DFT-LDA predicts that a sheet of Tl2O has an electron affinity (EA) of 4.1 eV.
Experimentally, the (110) surface of GaAs (F-43m) has an electron affinity of 4.05 eV (single crystal, (110) face, cleaved surface). DFT-LDA gives the (110) surface plane of GaAs (gallium(III) arsenide) (10.2 Å film) an electron affinity (EA) of 4.2 eV.
WC predicts that the (11-20) surface plane of wurtzite aluminium phosphide (7.7 Å film) has an electron affinity (EA) of 4.1 eV.
PBE+D3(BJ) gives a 2D slab of ScSbSe2Te in R3m (2 layers) (remark: doubtful) an electron affinity (EA) of 5.6 eV.
r²SCAN gives the (110) surface plane of tiemannite (mercuric selenide) (8.7 Å film) an electron affinity (EA) of 4.7 eV.
PBEsol+D3(BJ) gives a 2D slab of BiSbTe3 in P2/m (2 layers) an electron affinity (EA) of 4.5 eV.
GGA-PBEsol predicts that the (010) surface plane of Mg2SnO4 (magnesium orthostannate) in Pbam (14.7 Å film) has an electron affinity (EA) of 3.7 eV.
HSE gives the (11-20) surface plane of ordered InAs0.5Sb0.5 in P3m1 (4.5 Å film) an electron affinity (EA) of 3.3 eV.
GGA-PBE gives the (010) surface plane of ordered Zr0.25Hf0.75O2 in Cmmm (6.9 Å film) an electron affinity (EA) of 3.7 eV.
HSE predicts that the (100) surface plane of In3AsSb2 in I-4m2 (6.8 Å film) has an electron affinity (EA) of 4.3 eV.
HSE predicts that a sheet of WS2 has an electron affinity (EA) of 3.8 eV.
GGA-PBE gives the (100) surface plane of HfWO4 in Pmn21 (6.1 Å film) an electron affinity (EA) of 3.4 eV.
HSE predicts that a 2D slab of ScBiSSeTe (remark: doubtful) has an electron affinity (EA) of 4.6 eV.
In the lab, SiO2 (amorphous) shows an electron affinity of 0.9 eV (298 K). PBE0@PBE gives the (0001) surface plane of low quartz (silicon dioxide) (5.5 Å film) an electron affinity (EA) of 3.7 eV.
HSE predicts that a 2D slab of CdTiCl6 has an electron affinity (EA) of 5.3 eV.
rVV10 gives a sheet of Ge2SSe in Pmc21 (3 layers) (remark: doubtful) an electron affinity (EA) of 3.6 eV.